Formula & Space group & Case & Functional & Remark & Result \\
\hline
In₇N₆As & P1 & Va_In× (site 5 of 7), 28-atom cell, μ_i = μ_i(pure element) & DFT (r2SCAN) & - & ΔE_f 3.15 eV \\
ordered IrAsTe₀.₅Se₀.₅ & P2₁ & - & SCAN0 & - & strong-absorption onset (α = 10 μm⁻¹) 3.346 eV; reflectance at 589 nm 33.75 %; RI at 589 nm 3.772; 589 nm extinction coefficient 0.000; RI at 193 nm 2.730; 193 nm extinction coefficient 3.075 \\
ordered CdS₀.₆Se₀.₄ & Immm & Bi_S (site 1 of 2), sublattice concentration 1/9 & PET-OMAD-S (machine-learned potential) & doubtful & substitution energy 2.37 eV \\
Sc4RuRh2Sn & R-3m & neutral Sc-on-Ru antisite, 32-atom cell & DFT (r2SCAN) & - & avg. 1NN radial relaxation around the defect (+ outward, − inward) 0.144 angstrom; maximum atomic displacement in the host lattice 0.179 angstrom \\
benitoite-type BaSi₄O₉ & - & - & PBEsol+D3(BJ) & doubtful: it includes the strain energy of another functional's geometry & formation energy -2.94 eV per atom \\
MgCd₄BeS₃Te₃ & Cm & - & DFT (r2SCAN) & - & conduction-band effective mass 0.17 m₀ \\
tetragonal silver indium disulfide & - & Al_Ag, sublattice concentration 1/8 & DFT (r2SCAN) & - & lattice parameter along the a axis 5.921 angstrom; lattice parameter c 11.28 angstrom; average nearest-neighbor distance at the 4-coordinate dopant site 2.273 angstrom; lattice volume change on a per-atom basis 0.381 % \\
Ga4GeSb2Se & I-42m & S substituting for Sb, 1 in 10 & DFT (r2SCAN) & - & calculated maximum gap around the Fermi energy 0.298 eV; calculated HOMO-LUMO energy gap ΔE_HL 0.000 eV \\